compound & case & method & remark & result \\
\hline
adsorbed layer of SiH on Si-terminated NiSi₂(111) & surface cell area 1.15 nm² & optB88-vdW//rev-vdW-DF2 & not checked against measurements & adsorbate formation energy averaged over the layer, 0.9 nm⁻², with chemical potentials set by SiH₄(g) and H₂(g) -0.07 eV; adsorbate formation energy averaged over the layer, 5.2 nm⁻², with chemical potentials set by SiH₄(g) and H₂(g) -0.44 eV; adsorbate formation energy averaged over the layer, 9.5 nm⁻², with chemical potentials set by SiH₄(g) and H₂(g) -0.17 eV \\
iridium (111) substrate carrying an adsorbed layer of atomic fluorine & surface cell area 1.03 nm² & rev-vdW-DF2 & - & average formation energy per adsorbate at a coverage of 1.0 nm⁻², relative to gas-phase F₂ -2.46 eV; average formation energy per adsorbate at a coverage of 3.9 nm⁻², relative to gas-phase F₂ -2.46 eV; average formation energy per adsorbate at a coverage of 5.8 nm⁻², relative to gas-phase F₂ -2.44 eV; average formation energy per adsorbate at a coverage of 7.8 nm⁻², relative to gas-phase F₂ -2.44 eV; average formation energy per adsorbate at a coverage of 9.7 nm⁻², relative to gas-phase F₂ -2.42 eV; average formation energy per adsorbate at a coverage of 11.6 nm⁻², relative to gas-phase F₂ -2.42 eV \\
adlayer of TiCp on Si/Ti-terminated C54-TiSi2(131) (axes a < b < c) & surface cell area 1.11 nm² & optB88-vdW//rev-vdW-DF2 & not checked against measurements; at best metastable in rev-vdW-DF2 & ΔEf per adsorbate at 5.4 nm^-2 vs. Ti(s), CH₄(g), H₂(g), mean 4.52 eV \\
CN on Al-terminated theta-CuAl₂(001) & surface cell area 1.46 nm² & RPBE//rev-vdW-DF2 & not checked against measurements & mean energy of formation per adspecies at a surface density of 0.7 nm⁻², relative to CH₄(g), NH₃(g) and H₂(g) 2.54 eV; mean energy of formation per adspecies at a surface density of 2.7 nm⁻², relative to CH₄(g), NH₃(g) and H₂(g) 2.62 eV \\
N adatom overlayer on Co/Si-terminated CoSi(100) & surface cell area 1.17 nm² & r2SCAN+rVV10//rev-vdW-DF2 & not checked against measurements; the energy of spin polarization is rev-vdW-DF2's; the slab's lower magnetic state isn't used & average formation energy per adsorbate at a coverage of 0.9 nm⁻², relative to gas-phase N₂ -0.22 eV; average formation energy per adsorbate at a coverage of 3.4 nm⁻², relative to gas-phase N₂ -0.15 eV \\
adsorbed layer of N(CH₃)₂ on Al-terminated Al₃Ti(110) & surface cell area 1.4 nm² & r2SCAN+rVV10//rev-vdW-DF2 & not checked against measurements & mean energy of formation per adspecies at a surface density of 5.7 nm⁻², relative to CH₄(g), NH₃(g) and H₂(g) 1.57 eV; mean energy of formation per adspecies at a surface density of 6.4 nm⁻², relative to CH₄(g), NH₃(g) and H₂(g) 1.83 eV \\
adlayer of ZrCp on Si-terminated ZrSi2(021) (axes c < a < b) & surface cell area 0.92 nm² & rev-vdW-DF2 & not checked against measurements & ΔEf per adsorbate at 1.1 nm^-2 vs. Zr(s), CH₄(g), H₂(g), mean 2.74 eV; ΔEf per adsorbate at 2.2 nm^-2 vs. Zr(s), CH₄(g), H₂(g), mean 2.95 eV; ΔEf per adsorbate at 3.3 nm^-2 vs. Zr(s), CH₄(g), H₂(g), mean 3.22 eV; ΔEf per adsorbate at 4.4 nm^-2 vs. Zr(s), CH₄(g), H₂(g), mean 3.61 eV \\
an adlayer of atomic F on Co/Si-terminated CoSi2(110) & 1.21 nm² cell & optB88-vdW//rev-vdW-DF2 & not checked against measurements & average formation energy per adsorbate at a coverage of 0.8 nm⁻², relative to gas-phase F₂ -3.96 eV; average formation energy per adsorbate at a coverage of 2.5 nm⁻², relative to gas-phase F₂ -3.98 eV \\
adlayer of atomic Si on Si-terminated PtSi(011) (axes b < a < c) & surface cell area 1.58 nm² & RPBE//rev-vdW-DF2 & not checked against measurements; at best metastable in rev-vdW-DF2; lies above a mixture of thinner and denser layers in rev-vdW-DF2 & adsorbate formation energy averaged over the layer, 15.2 nm⁻², with chemical potentials set by SiH₄(g) and H₂(g) 0.19 eV \\
adsorbed layer of oxygen atoms on the Si termination of hexagonal-phase MoSi₂(10-11) & surface cell area 1.07 nm² & r2SCAN+rVV10//rev-vdW-DF2 & not checked against measurements; lies above a mixture of thinner and denser layers in rev-vdW-DF2 & average formation energy per adsorbate at a coverage of 3.7 nm⁻², relative to gas-phase O₂ -3.70 eV; average formation energy per adsorbate at a coverage of 9.4 nm⁻², relative to gas-phase O₂ -3.81 eV \\
an adlayer of atomic O on Si-terminated TaSi2(10-12) & 1.53 nm² cell & RPBE//rev-vdW-DF2 & not checked against measurements; the surface itself rearranges; may be far too high, as forms that rebuild the surface were set aside & average formation energy per adsorbate at a coverage of 19.6 nm⁻², relative to gas-phase O₂ -3.16 eV \\
adlayer of IrCp on Al/Ir-terminated IrAl(110) & surface cell area 1.79 nm² & r2SCAN+rVV10//rev-vdW-DF2 & not checked against measurements & ΔEf per adsorbate at 3.9 nm^-2 vs. Ir(s), CH₄(g), H₂(g), mean 6.26 eV; ΔEf per adsorbate at 4.5 nm^-2 vs. Ir(s), CH₄(g), H₂(g), mean 6.58 eV; ΔEf per adsorbate at 5.0 nm^-2 vs. Ir(s), CH₄(g), H₂(g), mean 6.91 eV; ΔEf per adsorbate at 5.6 nm^-2 vs. Ir(s), CH₄(g), H₂(g), mean 7.18 eV \\
an adlayer of atomic P on Rh(211) & 1.07 nm² cell & RPBE//rev-vdW-DF2 & the surface itself rearranges; at best metastable in rev-vdW-DF2; may be far too high, as forms that rebuild the surface were set aside & adsorbate formation energy averaged over the layer, 20.6 nm⁻², with chemical potentials set by PH₃(g) and H₂(g) -0.43 eV \\
adlayer of Cp on Si-terminated TiSi(210) (axes b < c < a) & surface cell area 1.95 nm² & RPBE//rev-vdW-DF2 & not checked against measurements; the surface itself rearranges & adsorbate formation energy averaged over the layer, 3.1 nm⁻², with chemical potentials set by CH₄(g) and H₂(g) 6.64 eV; adsorbate formation energy averaged over the layer, 3.6 nm⁻², with chemical potentials set by CH₄(g) and H₂(g) 6.79 eV; adsorbate formation energy averaged over the layer, 4.1 nm⁻², with chemical potentials set by CH₄(g) and H₂(g) 7.01 eV \\
C5H5 adsorbate layer on the platinum (111) surface & surface cell area 1.29 nm² & r2SCAN+rVV10//rev-vdW-DF2 & not checked against measurements & adsorbate formation energy averaged over the layer, 0.8 nm⁻², with chemical potentials set by CH₄(g) and H₂(g) 4.26 eV; adsorbate formation energy averaged over the layer, 1.6 nm⁻², with chemical potentials set by CH₄(g) and H₂(g) 4.41 eV; adsorbate formation energy averaged over the layer, 2.3 nm⁻², with chemical potentials set by CH₄(g) and H₂(g) 4.47 eV; adsorbate formation energy averaged over the layer, 3.1 nm⁻², with chemical potentials set by CH₄(g) and H₂(g) 4.72 eV \\
layer of adsorbed SiH₃ on the Si-terminated IrSi(011) slab (axes labelled so that b < a < c) & surface cell area 1.57 nm² & rev-vdW-DF2 & not checked against measurements & adsorbate formation energy averaged over the layer, 2.5 nm⁻², with chemical potentials set by SiH₄(g) and H₂(g) -1.41 eV; adsorbate formation energy averaged over the layer, 3.8 nm⁻², with chemical potentials set by SiH₄(g) and H₂(g) -1.32 eV; adsorbate formation energy averaged over the layer, 5.1 nm⁻², with chemical potentials set by SiH₄(g) and H₂(g) -1.25 eV; adsorbate formation energy averaged over the layer, 7.6 nm⁻², with chemical potentials set by SiH₄(g) and H₂(g) -0.87 eV; adsorbate formation energy averaged over the layer, 8.9 nm⁻², with chemical potentials set by SiH₄(g) and H₂(g) -0.69 eV; adsorbate formation energy averaged over the layer, 10.2 nm⁻², with chemical potentials set by SiH₄(g) and H₂(g) -0.55 eV \\
an adlayer of Cp on Si-terminated NbSi2(10-12) & 1.53 nm² cell & RPBE//rev-vdW-DF2 & not checked against measurements & adsorbate formation energy averaged over the layer, 0.7 nm⁻², with chemical potentials set by CH₄(g) and H₂(g) 6.54 eV; adsorbate formation energy averaged over the layer, 1.3 nm⁻², with chemical potentials set by CH₄(g) and H₂(g) 6.65 eV; adsorbate formation energy averaged over the layer, 2.0 nm⁻², with chemical potentials set by CH₄(g) and H₂(g) 6.81 eV; adsorbate formation energy averaged over the layer, 2.6 nm⁻², with chemical potentials set by CH₄(g) and H₂(g) 6.87 eV; adsorbate formation energy averaged over the layer, 3.3 nm⁻², with chemical potentials set by CH₄(g) and H₂(g) 6.99 eV; adsorbate formation energy averaged over the layer, 3.9 nm⁻², with chemical potentials set by CH₄(g) and H₂(g) 7.11 eV \\
molybdenum (111) substrate carrying an adsorbed layer of atomic nitrogen & surface cell area 1.2 nm² & RPBE//rev-vdW-DF2 & the surface itself rearranges; at best metastable in rev-vdW-DF2 & average formation energy per adsorbate at a coverage of 18.3 nm⁻², relative to gas-phase N₂ -0.43 eV \\
copper (111) substrate carrying an adsorbed layer of atomic iodine & surface cell area 0.9 nm² & optB88-vdW//rev-vdW-DF2 & - & average formation energy per adsorbate at a coverage of 7.8 nm⁻², relative to gas-phase I2 -1.37 eV \\
C5H5 adsorbate layer on NiSi(111) terminated by both Ni and Si & surface cell area 1.54 nm² & rev-vdW-DF2 & not checked against measurements; the surface itself rearranges & adsorbate formation energy averaged over the layer, 3.9 nm⁻², with chemical potentials set by CH₄(g) and H₂(g) 4.99 eV \\
W adlayer on the Si-terminated t-WSi₂(112) surface & surface cell area 1.24 nm² & RPBE//rev-vdW-DF2 & not checked against measurements; lies above a mixture of thinner and denser layers in rev-vdW-DF2 & adlayer formation energy per adsorbate at 4.8/nm², with bulk W as the reference state 1.08 eV \\
adlayer of MoCp on Si-terminated Mo3Si(110) & surface cell area 2.03 nm² & RPBE//rev-vdW-DF2 & not checked against measurements; lies above a mixture of thinner and denser layers in rev-vdW-DF2 & ΔEf per adsorbate at 2.5 nm^-2 vs. Mo(s), CH₄(g), H₂(g), mean 5.90 eV \\
an adlayer of atomic C on Al/Rh-terminated RhAl(110) & 1.01 nm² cell & RPBE//rev-vdW-DF2 & not checked against measurements; the surface itself rearranges; at best metastable in rev-vdW-DF2; lies above a mixture of thinner and denser layers in rev-vdW-DF2 & adsorbate formation energy averaged over the layer, 8.9 nm⁻², with chemical potentials set by CH₄(g) and H₂(g) 3.76 eV \\
an adlayer of C2H5 on Ru(0001) & 1.02 nm² cell & RPBE//rev-vdW-DF2 & at best metastable in rev-vdW-DF2; a forced packing, past saturation & adsorbate formation energy averaged over the layer, 9.8 nm⁻², with chemical potentials set by CH₄(g) and H₂(g) 3.08 eV; adsorbate formation energy averaged over the layer, 10.8 nm⁻², with chemical potentials set by CH₄(g) and H₂(g) 3.55 eV \\
adlayer of iPr-amd on Al/Ni-terminated NiAl(110) & 1.64 nm² cell, iPr-amd: N,N'-diisopropylacetamidinate & optB88-vdW//rev-vdW-DF2 & not checked against measurements & mean energy of formation per adspecies at a surface density of 0.6 nm⁻², relative to CH₄(g), NH₃(g) and H₂(g) 5.15 eV; mean energy of formation per adspecies at a surface density of 1.2 nm⁻², relative to CH₄(g), NH₃(g) and H₂(g) 5.11 eV; mean energy of formation per adspecies at a surface density of 1.8 nm⁻², relative to CH₄(g), NH₃(g) and H₂(g) 5.35 eV \\
atomic Co adlayer on Al/Co-terminated CoAl(110) & surface cell area 0.91 nm² & rev-vdW-DF2 & not checked against measurements; lies above a mixture of thinner and denser layers in rev-vdW-DF2 & adlayer formation energy per adsorbate at 4.4/nm², with bulk Co as the reference state 0.86 eV; adlayer formation energy per adsorbate at 8.8/nm², with bulk Co as the reference state 0.62 eV; adlayer formation energy per adsorbate at 11.0/nm², with bulk Co as the reference state 0.57 eV; adlayer formation energy per adsorbate at 13.2/nm², with bulk Co as the reference state 0.48 eV; adlayer formation energy per adsorbate at 15.4/nm², with bulk Co as the reference state 0.39 eV \\
Ru adlayer on the Al-terminated RuAl(100) surface & surface cell area 1.07 nm² & RPBE//rev-vdW-DF2 & not checked against measurements; lies above a mixture of thinner and denser layers in rev-vdW-DF2 & adlayer formation energy per adsorbate at 3.7/nm², with bulk Ru as the reference state 0.97 eV; adlayer formation energy per adsorbate at 5.6/nm², with bulk Ru as the reference state 0.90 eV; adlayer formation energy per adsorbate at 7.4/nm², with bulk Ru as the reference state 0.82 eV; adlayer formation energy per adsorbate at 9.3/nm², with bulk Ru as the reference state 0.74 eV; adlayer formation energy per adsorbate at 14.9/nm², with bulk Ru as the reference state 0.55 eV; adlayer formation energy per adsorbate at 18.6/nm², with bulk Ru as the reference state 0.47 eV \\
Al-terminated Al₃Ta(110) with additional Al adatoms on top & surface cell area 1.4 nm² & RPBE//rev-vdW-DF2 & not checked against measurements; lies above a mixture of thinner and denser layers in rev-vdW-DF2 & adlayer formation energy per adsorbate at 2.2/nm², with bulk Al as the reference state 0.22 eV; adlayer formation energy per adsorbate at 4.3/nm², with bulk Al as the reference state 0.15 eV; adlayer formation energy per adsorbate at 6.5/nm², with bulk Al as the reference state 0.12 eV; adlayer formation energy per adsorbate at 8.6/nm², with bulk Al as the reference state 0.06 eV; adlayer formation energy per adsorbate at 10.8/nm², with bulk Al as the reference state 0.08 eV; adlayer formation energy per adsorbate at 12.9/nm², with bulk Al as the reference state 0.08 eV \\
an adlayer of atomic C on Ru/Si-terminated CsCl-type RuSi(110) & 0.97 nm² cell & rev-vdW-DF2 & not checked against measurements; the surface itself rearranges; at best metastable in rev-vdW-DF2 & adsorbate formation energy averaged over the layer, 14.4 nm⁻², with chemical potentials set by CH₄(g) and H₂(g) 2.74 eV \\
adlayer of Cp on Sc/Si-terminated ScSi(010) (axes c < a < b) & surface cell area 1.6 nm² & RPBE//rev-vdW-DF2 & not checked against measurements; at best metastable in rev-vdW-DF2; a forced packing, past saturation; lies above a mixture of thinner and denser layers in rev-vdW-DF2 & adsorbate formation energy averaged over the layer, 6.3 nm⁻², with chemical potentials set by CH₄(g) and H₂(g) 7.77 eV \\
an adlayer of acac on Si-terminated MnP-type RhSi(011) (axes b < a < c) & 1.58 nm² cell, acac: acetylacetonate & RPBE//rev-vdW-DF2 & not checked against measurements & mean energy of formation per adspecies at a surface density of 0.6 nm⁻², relative to CH₄(g), H₂O(g) and H₂(g) 5.53 eV; mean energy of formation per adspecies at a surface density of 1.3 nm⁻², relative to CH₄(g), H₂O(g) and H₂(g) 5.83 eV; mean energy of formation per adspecies at a surface density of 1.9 nm⁻², relative to CH₄(g), H₂O(g) and H₂(g) 5.86 eV; mean energy of formation per adspecies at a surface density of 2.5 nm⁻², relative to CH₄(g), H₂O(g) and H₂(g) 5.96 eV; mean energy of formation per adspecies at a surface density of 3.2 nm⁻², relative to CH₄(g), H₂O(g) and H₂(g) 6.22 eV \\
nickel (111) substrate carrying an adsorbed layer of atomic oxygen & surface cell area 0.85 nm² & rev-vdW-DF2 & not checked against measurements & average formation energy per adsorbate at a coverage of 1.2 nm⁻², relative to gas-phase O₂ -2.47 eV; average formation energy per adsorbate at a coverage of 4.7 nm⁻², relative to gas-phase O₂ -2.48 eV; average formation energy per adsorbate at a coverage of 7.1 nm⁻², relative to gas-phase O₂ -2.26 eV; average formation energy per adsorbate at a coverage of 9.4 nm⁻², relative to gas-phase O₂ -2.10 eV; average formation energy per adsorbate at a coverage of 10.6 nm⁻², relative to gas-phase O₂ -1.95 eV; average formation energy per adsorbate at a coverage of 11.8 nm⁻², relative to gas-phase O₂ -1.84 eV \\